Simulation summary

Q: What does rev-vdW-DF2 give for AgCu2(101) surface (#139) (film thickness 10.6 Å)?
A: The vacuum work function is 4.7 eV.

Q: What does r²SCAN give for the (110) surface of TiIrPdCu (F-43m) (10.7 Å film)?
A: The vacuum work function is 4.6 eV.

Q: What does PBEsol give for Rh4Sc5Sn(110) surface (#123) (film thickness 6.7 Å)?
A: The vacuum work function is 4.0 eV.

Q: What does HISS give for CHfN2Nb2(110) surface (#107) (film thickness 11.1 Å) (remark: doubtful)?
A: The vacuum work function is 2.8 eV.